NiGa2O4 (Imma) by r2SCAN+U => formation enthalpy -1.85 eV atom⁻¹
Li2CuSb (Cmcm) by r²SCAN => density 4.78 g cm⁻³, energy relative to competing phases 49 meV atom⁻¹, energy of cohesion 2.86 eV atom⁻¹, D(E<sub>F</sub>) 0.10 per eV per atom
orthorhombic Mg<sub>2</sub>NiO<sub>4</sub> (Imma), temperature: 600, bands: hse06, doping: 21 by Boltzmann transport with scattering in proportion to the density of states (r2SCAN's bands fitted to HSE06's, with spin-orbit coupling) => n-type Seebeck coefficient S (n = 10²¹ cm⁻³, T = 600 K, τ⁻¹ ∝ DOS) -84 uV/K, Seebeck coefficient at 600 K and a hole concentration of 10²¹ cm⁻³ with a scattering rate proportional to the density of states 164 uV/K
cubic GeMo<sub>4</sub>Se<sub>8</sub> (100) surface (F-43m) by r2SCAN+rVV10 => specific surface energy 0.59 J m⁻²
scheelite-type NaSmW<sub>2</sub>O<sub>8</sub> (I-4) by HSE06 (remark: 4f levels left out) => calculated smallest direct band-gap energy E<sub>g</sub>,dir 5.56 eV, calculated E<sub>gap</sub> with SO coupling 5.44 eV
Rb4TeO5 (P-1) by r²SCAN => density 4.81 g cm⁻³, energy relative to competing phases 46 meV atom⁻¹, energy of cohesion 3.46 eV atom⁻¹
ThMnB4 (Pbam) by r²SCAN => density 8.46 g cm⁻³, energy relative to competing phases 9 meV atom⁻¹, energy of cohesion 6.21 eV atom⁻¹, D(E<sub>F</sub>) 0.32 per eV per atom
tetragonal SrY<sub>2</sub>H<sub>4</sub>O<sub>2</sub> (I4/mmm) by r²SCAN => minimum splitting between the top two valence bands near the VBM 1.70 eV, m<sub>h</sub>* along the lightest direction 0.42 m₀, m<sub>h</sub>* along the heaviest direction 0.46 m₀, magnitude of the exchange splitting of the valence band edge 0.00 eV, VB1–VB2 splitting at the VBM 1.87 eV
rhombohedral CaPdCu<sub>3</sub>Bi (R3m) by r²SCAN => calculated energy gap 0.00 eV
monoclinic In<sub>2</sub>Te<sub>3</sub>Se<sub>2</sub> (Cm) by r2SCAN+rVV10 with independent particles and HSE06's gap, where absorption reaches 1 per μm (remark: by direct transitions alone, 0.16 eV above the indirect gap) => E(α = 1 μm⁻¹) 2.04 eV
NaW3O8 (Amm2) by r²SCAN => smallest principal plasma frequency ħω_p 3.29 eV, principal plasma energy ratio ħω_p,mid/ħω_p,max 0.97, flat-surface solar absorptance 31 %, T<sub>vis</sub> (daylight, 10 nm thick film) 84 %, plasmonic quality factor −ε<sub>1</sub>/ε<sub>2</sub> at 633 nm 2.35, reflectance at 633 nm 81 %
tetragonal BeIn<sub>2</sub>GeN<sub>4</sub> (I-4) by HSE06 => hole Fermi surface complexity factor (HSE06) 1.2, smallest eigenvalue of the HSE06 hole effective mass tensor 0.67 m₀, maximum effective mass of holes over all directions with the HSE06 hybrid functional 0.96 m₀, smallest HSE06-calculated vertical energy distance from the hole band to the next band near the VB edge 0.05 eV, assured HSE06 complexity factor for holes 1.2, assured DOS mass m<sub>d</sub>* for holes from HSE06 0.96 m₀
orthorhombic SiO(SO<sub>3</sub>) (Pna2<sub>1</sub>) by r2SCAN+rVV10 => calculated energy gap 5.62 eV
monoclinic As<sub>2</sub>Te<sub>3</sub> by vdW-DF3-opt2 => net magnetization 0.00 μB/atom
orthorhombic Sc<sub>3</sub>O<sub>4</sub> (Cmmm) by PBEsol => volume per atom 11.9 Å³ per atom
orthorhombic LiBaBi (Pnma), temperature: 300, mass of: Li, mass: 23.0 by Boltzmann equation in PET-MAD, on a structure that the potential relaxed and DFT didn't, with Li's mass set to 23 => wave-like tunneling fraction of κ<sub>L</sub> at 300 K from the Boltzmann transport equation with a machine learning potential and one element's atomic mass altered 6.21 %, relative contribution of four-phonon processes to the scattering of heat-carrying modes at 300 K, from the Boltzmann transport equation with a machine-learned potential and one element's atomic mass modified 12.0 %, mean free path above which phonons carry half of the heat at 300 K (Boltzmann transport equation, machine-learned potential, altered mass for one element) 17.2 nm, a-axis lattice thermal conductivity at 300 K (BTE, machine-learned potential, atomic mass of one element modified) 1.26 W/m·K, lattice thermal conductivity along the b axis at 300 K from the Boltzmann transport equation using a machine-learning potential with the atomic mass of one element changed 1.60 W/m·K, MLIP-based κ<sub>ph</sub> parallel to c at 300 K from the Peierls–Boltzmann equation, with one element assigned a different atomic mass 1.09 W/m·K
trigonal Ca<sub>9</sub>In<sub>3</sub>O<sub>2</sub> (0001) surface (P-3m1) by r²SCAN => electron work function 3.66 eV
cubic Zr<sub>3</sub>N<sub>4</sub> by r²SCAN => calculated smallest direct band-gap energy E<sub>g</sub>,dir 1.00 eV; vs measured: band gap = 1.6 eV (cubic (c-Zr3N4))
TiW (C2/m) by r²SCAN => net magnetization 0.00 μB/atom
rhombohedral La<sub>2</sub>GaAlO<sub>6</sub> (R-3) by HSE06 => calculated energy gap 5.76 eV
monoclinic Mg<sub>7</sub>Si<sub>8</sub>O<sub>22</sub>(O<sub>2</sub>) (C2/m) by r²SCAN => volume per atom 11.6 Å³ per atom
cubic Mn<sub>3</sub>GaO<sub>6</sub> (Ia-3) by r²SCAN => elastic shear modulus 87 GPa, Young's modulus E 226 GPa
rhombohedral Lu<sub>2</sub>ZnS<sub>4</sub> (R-3m), gap: HSE06, wavelength: 400, thickness: 500 by r²SCAN => calculated Kane energy E<sub>P</sub> of the lowest direct interband transition 0.67 eV
HP-Bi2O3 (P31c) by r2SCAN+rVV10 => elastic shear modulus 38 GPa, Young's modulus E 91 GPa; vs measured: Bi2O3 (β (tetragonal)): Young's modulus = 90 GPa (490 nm film on fused quartz, (021) oriented, nanoindentation)
orthorhombic BaO<sub>3</sub> (Aea2) by r²SCAN => elastic shear modulus 18 GPa, Young's modulus E 49 GPa
AgTe (P-3m1) by r2SCAN+rVV10 => formation enthalpy 0.09 eV atom⁻¹
Be5PtTe6 (P42/mmc), temperature: 300, mass of: Be, mass: 65.4 by Boltzmann equation in r2SCAN, with Be's mass set to 65.4 => orientation-averaged phonon thermal conductivity at 300 K from the Boltzmann transport equation using r²SCAN and a modified mass for one element 16.73 W/m·K, largest eigenvalue of κ<sub>lat</sub> (r2SCAN, phonon BTE, T = 300 K, one element's mass altered) 21.60 W/m·K, smallest principal component of the lattice thermal conductivity tensor at 300 K from the Boltzmann transport equation with r²SCAN and a modified mass for one element 6.99 W/m·K, κ<sub>L</sub>,max/κ<sub>L</sub>,min at 300 K (r²SCAN, BTE, mass of one element modified) 3.09, r2SCAN BTE isotope-pure κ<sub>ph</sub> at T = 300 K, averaged over directions, with one element assigned a different mass 17.43 W/m·K, mean phonon Γ/ω at 300 K (r2SCAN BTE, atomic mass of one species altered) 0.38 %
rhombohedral ordered Ga<sub>0.2</sub>Al<sub>0.8</sub>N (R3m), temperature: 300, grain: 20, mass of: Ga, mass: 27.0 by Boltzmann equation in r2SCAN, with Ga's mass set to 27 => orientationally averaged lattice thermal conductivity κ<sub>lat</sub> with boundary scattering in 20 nm grains and the mass of one element changed (r²SCAN-BTE, T = 300 K) 32.22 W/m·K
orthorhombic ScIrTe (110) surface (Pnma) by r2SCAN+rVV10 => specific surface energy 1.02 J m⁻²
cubic IrGa<sub>2</sub> (Fm-3m) by r2SCAN+rVV10 => net magnetization 0.00 μB/atom
orthorhombic Pb<sub>3</sub>Bi<sub>2</sub>Te<sub>6</sub> (102) surface (Fddd) by r2SCAN+rVV10 => specific surface energy 0.37 J m⁻²
YTh3N5 (Cmcm) by PBEsol => density 9.74 g cm⁻³, energy relative to competing phases 82 meV atom⁻¹